At the PBE+D3 level, Hg3S2Se (C2) shows a lowest zone-centre optic mode frequency (negative when imaginary) of 30.33 cm⁻¹.
According to PBE, the cadmium mercury telluride Cd6HgTe7 (R3m) (-1.5% [0001] uniaxial strain) has a cell parameter a of 4.713 angstrom, a c lattice constant of 79.17 angstrom, a theoretical density of 5.785 g/cm^3, an average nearest-neighbor distance of 2.858 angstrom, a distance from tellurium to the closest atom in its first coordination shell of 2.855 angstrom and a maximum first-shell Te–neighbour separation r_max of 2.876 angstrom.
According to PBE, ordered CsCl0.25Br0.75 (Cmmm) (ε_biax = -1.5% in the (001) plane, all other strains zero) has an average nearest-neighbor distance of 3.695 angstrom, a distance from chlorine to the closest atom in its first coordination shell of 3.676 angstrom and a maximum first-shell Cl–neighbour separation r_max of 3.676 angstrom.
At the LDA level, the titanium germanide TiGe (F-43m) shows a volume per atom of 23.3 Å^3/atom.
According to PBE, an atomically thin sheet of germanium(IV) selenide (GeSe2) (under an in-plane biaxial strain of +1.6%) has an energy difference ΔE with respect to the unstrained lattice of 3.412 meV atom⁻¹ and a mean normal membrane stress (tension positive) of 1.237 N/m.
At the r2SCAN level, Ge2SbInTe5 (P3m1) (P3m1 order with 10% unlike pairs) shows an average DOS within approximately ±0.4 eV of the Fermi level of 0.309 states/eV per atom.
According to PBEsol0, the barium strontium tin oxide Ba2SrSn3O9 (P-3m1) has a calculated VBM–CBM gap of 2.79 eV.
According to PBE, the ruthenium cobalt iridium silicide Ru2CoIrSi8 (R-3m) has a formation energy of -0.36 eV per atom.
According to PBE, the cobalt nickel oxide CoNiO2 (R-3m) (under biaxial strain of -1.2% in the (0001) plane) has a volume per atom of 9.2 Å^3/atom.
According to PBE, the niobium iron germanide NbFe6Ge6 (P6/mmm) (sheared by +4.5% between the [1-100] and [0001] axes) has an average nearest-neighbor distance of 2.486 angstrom, a distance from niobium to the closest atom in its first coordination shell of 2.731 angstrom and a maximum first-shell Nb–neighbour separation r_max of 3.303 angstrom.
At the LDA level, SnHfSrBaO6 (Pmmm) (-0.8% [010] uniaxial strain) shows a conduction-band effective mass of 0.35 m_e.
At the HSE06@PBE level, Cd4S3Se (P-43m) (+1% uniaxial strain along [110]) shows a calculated VBM–CBM gap of 1.66 eV.